Relaxed structures from a DFT study of a Ga dangling bond (backed by three As) near the interface of Al2O3 on In0.5Ga0.5As(110)

They can include metastable forms and reference structures, such as a clean host or a free molecule. Learned potentials proposed many of the starting structures, and made any amorphous part.

A reaction's end (Al60As54Ga30H5In24O90, net moment 1 μB), relaxed in HSE06:
263
Lattice="11.849 0 0 0 12.4576 0 0.4713 -0.3127 30.4117" pbc="T T T"
As 1.635 4.122 0.137
As 1.611 8.223 0.182
As 7.353 8.269 0.169
As 1.616 12.427 0.313
As 7.821 4.157 0.441
Ga 3.082 6.183 0.477
Ga 9.074 1.921 0.642
Ga 8.898 6.473 0.664
Ga 8.934 10.04 0.714
Ga 2.717 10.287 0.829
As 7.741 12.291 0.81
Ga 2.739 2.087 0.869
H 8.556 12.306 2.09
In 0.209 4.115 2.349
In 0.264 8.205 2.433
In 6.104 4.146 2.49
In 6.051 8.192 2.455
In 0.149 12.34 2.493
As 10.482 2.016 2.627
As 4.45 2.095 2.612
As 4.43 6.145 2.565
As 10.433 6.186 2.557
As 4.398 10.234 2.609
As 10.438 10.223 2.633
In 5.831 12.375 2.674
Ga 8.986 1.975 4.639
As 1.674 4.079 4.563
As 7.642 4.061 4.61
Ga 3.112 6.112 4.642
Ga 9.016 6.143 4.626
As 1.725 8.177 4.607
As 7.61 8.198 4.578
Ga 8.974 10.271 4.644
As 1.709 12.354 4.616
As 7.581 12.358 4.647
Ga 3.045 2.012 4.681
Ga 3.055 10.265 4.696
In 11.938 8.182 6.649
As 4.42 1.968 6.739
As 10.351 1.95 6.705
In 6.04 4.029 6.7
In 11.939 4.033 6.655
As 4.443 6.096 6.711
As 10.347 6.108 6.708
In 6.033 8.174 6.681
As 4.443 10.256 6.732
As 10.351 10.267 6.69
In 0.103 12.341 6.688
In 6.016 12.349 6.748
Ga 3.039 6.085 8.748
As 1.67 8.164 8.734
Ga 8.997 1.935 8.795
Ga 3.029 1.951 8.803
As 1.655 4.018 8.764
As 7.617 3.998 8.79
Ga 8.973 6.082 8.785
As 7.619 8.166 8.768
Ga 3.045 10.237 8.781
Ga 8.977 10.251 8.752
As 1.679 12.318 8.78
As 7.615 12.327 8.805
As 4.438 6.054 10.781
In 6.012 8.137 10.843
In 11.903 8.145 10.797
As 4.432 10.219 10.831
As 10.327 10.24 10.811
As 4.393 1.921 10.878
As 10.329 1.913 10.892
In 6.014 3.97 10.87
In 11.93 3.981 10.872
As 10.324 6.055 10.866
In 5.994 12.32 10.864
In 11.944 12.31 10.87
Ga 3.08 6.05 12.825
As 1.692 8.107 12.824
Ga 8.874 10.245 12.815
As 1.71 3.984 12.934
Ga 8.914 6.016 12.922
As 7.58 8.12 12.942
Ga 3.069 10.172 12.892
As 1.721 12.261 12.939
Ga 3.065 1.907 12.988
Ga 8.955 1.905 12.996
As 7.54 3.96 13.002
As 7.522 12.315 12.976
In 11.827 8.087 14.779
As 10.298 10.162 14.778
As 4.357 6.069 14.928
In 11.856 12.248 14.91
As 10.404 1.912 15.046
In 12.008 3.963 15.042
As 10.324 5.973 14.952
As 4.392 10.141 14.995
As 4.422 1.922 15.119
In 6.01 8.086 15.053
In 5.99 12.244 15.141
In 5.994 4.008 15.152
Ga 2.589 6.335 16.622
Ga 2.696 9.921 16.766
Ga 8.983 10.044 16.833
As 7.941 -0.173 16.928
Ga 2.81 1.972 17.011
As 7.912 3.715 17.012
Ga 8.995 5.913 17.042
As 1.652 12.228 16.984
As 1.047 8.153 17.074
As 7.585 7.968 17.2
As 1.519 4.186 17.289
Ga 9.719 1.834 17.494
O 3.571 6.677 18.237
H 3.473 9.488 18.203
H 7.097 12.117 18.163
H 7.133 3.852 18.307
O 10.357 10.044 18.276
O 11.025 2.889 18.547
O 3.42 1.49 18.915
O 9.979 5.543 18.891
O 10.488 0.56 19.07
O 4.984 4.13 19.132
Al 11.409 4.523 19.192
Al 11.026 11.405 19.179
Al 2.145 0.173 19.326
Al 3.824 5.394 19.389
Al 3.873 8.026 19.353
Al 7.08 8.516 19.63
O 5.276 9.136 19.574
Al 9.778 9.171 19.724
O 8.082 9.958 19.674
O 0.81 11.219 19.783
O 8.806 7.733 19.886
Al 11.243 1.885 20.029
Al 4.025 2.764 19.986
O 6.306 11.678 20.062
O 2.8 4.179 20.229
O 3.257 11.29 20.205
O 1.161 1.383 20.325
Al 9.007 6.09 20.263
O 2.295 8.393 20.293
O 5.966 2.369 20.434
Al 6.251 4.093 20.378
O 0.698 5.729 20.4
O 4.559 6.67 20.404
Al 4.929 10.677 20.373
O 7.353 5.459 20.521
Al 1.93 10.126 20.523
O 11.317 8.6 20.664
Al 6.348 0.755 20.823
O 10.967 3.657 20.818
O 10.103 10.799 20.761
Al 8.163 11.247 20.803
Al 0.812 7.44 20.866
O 8.086 0.581 21.129
O 6.746 8.016 21.402
Al 1.679 4.665 21.503
Al 5.906 6.426 21.549
O 10.711 1.234 21.716
O 3.582 2.218 21.681
Al 1.904 1.836 21.84
O 5.416 4.61 21.867
O 9.832 5.992 21.89
Al 11.233 10.004 21.964
O 5.246 0.46 22.1
O 5.024 10.248 22.128
O 1.244 10.005 22.153
Al 9.057 1.465 22.252
Al 10.212 4.268 22.285
O 7.789 10.544 22.417
O 1.182 3.254 22.549
O 8.763 3.189 22.638
Al 6.495 9.304 22.567
O 2.638 5.501 22.714
O 0.594 7.117 22.687
O 1.455 0.553 22.999
Al 4.836 2.026 23.014
Al 10.66 7.208 23.002
Al 11.509 0.469 23.084
O 5.185 6.675 23.134
O 10.466 8.937 23.174
Al 4.341 5.096 23.32
O 11.08 11.289 23.295
Al 4.779 11.654 23.269
O 8.975 0.488 23.727
O 11.157 4.438 23.747
Al 1.995 9.721 23.725
O 2.908 8.236 23.841
O 6.466 2.012 23.898
Al 1.983 6.679 23.909
O 4.303 3.481 24.043
Al 7.982 11.447 23.979
Al 7.614 3.341 24.131
O 4.111 0.789 24.179
O 6.166 8.776 24.191
O 3.24 10.943 24.153
O 6.281 11.739 24.203
Al 0.496 3.051 24.32
O 11.214 1.611 24.387
Al 4.547 7.703 24.399
Al 2.374 0.627 24.525
O 10.165 6.773 24.629
Al 10.748 10.086 24.593
O 6.944 4.796 24.662
O 3.63 6.078 24.903
O 0.726 9.741 24.915
O 2.095 2.3 24.981
O 8.895 10.322 24.956
Al 9.537 1.333 25.239
Al 6.018 0.713 25.289
Al 11.27 5.393 25.276
O 8.841 2.963 25.364
O 0.938 6.453 25.391
Al 3.727 2.86 25.585
O 12.126 3.897 25.876
Al 6.578 8.546 25.906
O 7.742 0.507 25.958
Al 3.349 11.079 25.991
O 2.083 -0.149 26.065
O 7.554 7.054 26.072
O 4.843 8.223 26.121
Al 9.303 7.079 26.156
O 5.034 1.857 26.346
Al 6.876 5.356 26.292
O 4.956 11.527 26.314
O 10.798 10.358 26.367
Al 3.808 5.671 26.637
O 3.021 4.049 26.747
O 10.222 5.693 26.76
O 2.545 9.761 26.831
Al 0.676 9.995 26.771
Al 9.013 10.141 26.782
O 10.109 1.461 26.887
O 7.163 9.862 26.917
O 5.397 5.495 27.073
Al 1.209 6.87 27.144
Al 9.006 3.096 27.165
Al 1.354 3.717 27.276
O 9.475 8.415 27.283
O 2.925 7.018 27.428
O 7.75 4.35 27.489
Al 3.764 8.616 27.511
O 12.172 8.324 27.579
Al 7.949 0.383 27.722
Al 5.787 10.78 27.688
O 0.968 2.015 27.825
Al 1.783 0.359 27.85
O 0.768 5.326 27.953
O 0.515 11.499 27.959
O 9.1 11.508 27.971
Al 4.983 1.252 28.09
Al 11.11 1.899 28.248
O 6.312 -0.079 28.297
O 3.42 0.591 28.271
O 8.061 2.031 28.269
O 10.428 3.551 28.316
Al 10.883 5.254 28.347
O 4.769 9.626 28.47
Al 10.688 8.29 28.619
Al 10.742 11.517 28.787
Al 6.972 3.357 28.856
O 5.452 2.613 29.023
O 10.526 6.644 29.346
O 10.711 0.745 29.498
O 10.592 9.847 29.485
H 4.62 5.882 29.732
